Computed values

crystal  space group  theory  ΔE_f [eV per atom]  expt.
ZrI2  C2/m, #12  r2SCAN+D3  -0.95  ZrI2 (phase not stated): formation enthalpy = -62 kcal/mol (298 K)